crystal	system	theory	remark	log10 k<sub>b</sub> (s⁻¹ per site, unit coverages) at 300 °C
surface reaction Si<sub>2</sub>H<sub>6</sub>(a) → 2 SiH<sub>3</sub>(a) on Si-terminated TaSi<sub>2</sub> (10-12) precovered with 9.2 Cl per square nanometre	1.53 nm² cell	harmonic transition-state theory on rev-vdW-DF2	this method missed its lab check on clean surfaces' barriers; the surface itself rearranges; the layer rearranges into a higher form than its reference, and a lower one may exist; the layer has a lower arrangement that the search missed; counts from the reactant's rearranged layer; the top may be too high, as its layer is in a higher form than the reactant's; may include a further rebuilding of the surface; the layer is metastable; only an estimate, as no saddle converged	0.0
dissociation step O<sub>2</sub>(a) → 2 O(a) over Ru(0001) with an adlayer of 5.9 CO per nm²	1.02 nm² cell	harmonic transition-state theory on RPBE//rev-vdW-DF2	no saddle, as the path falls straight to the products	-16.8
*SiH<sub>3</sub>SiH<sub>2</sub>SiH<sub>2</sub> → *SiH<sub>3</sub>SiH<sub>2</sub> + *SiH<sub>2</sub> on the Si-terminated (110) facet of Mo<sub>5</sub>Si<sub>3</sub>	-	harmonic transition-state theory on rev-vdW-DF2	this method missed its lab check on barriers	5.3
decomposition of SiH<sub>2</sub>Cl<sub>2</sub>* to SiH<sub>2</sub>Cl* + Cl* over Co/Si-terminated CoSi(100) in the presence of coadsorbed CH<sub>2</sub>CHCH<sub>2</sub> (3.4 nm⁻²)	1.17 nm² cell	harmonic transition-state theory on r2SCAN+rVV10//rev-vdW-DF2	the same calculation in rev-vdW-DF2 missed its lab check on clean surfaces' barriers; the layer rearranges into a higher form than its reference, and a lower one may exist; the saddle has no imaginary mode on a rigid slab; the slab's lower magnetic state isn't used	3.1